Simulation summary

HSE06 predicts that CaBaPI in R3m, no. 160 has a theoretical smallest direct gap of 2.353 eV.